crystal; symmetry; case; functional; average nearest-neighbour interatomic distance [Å]; z_max − z_min of the slab's atomic positions [Å]; shortest interatomic distance d_min [Å]
AlNi; R-3m; (10-10)-oriented surface, 4.7 Å slab; PBEsol; 2.381; 3.960; 2.353